{"compound": "Ca2Rh12Sb7", "space_group": "P-6", "method": "r²SCAN", "net moment [μB/atom]": 0.00}
{"compound": "LiZn2GaS4", "space_group": "I-42m", "method": "strained cells' stresses (r²SCAN)", "longitudinal modulus, as AMSET was given it [GPa]": 106}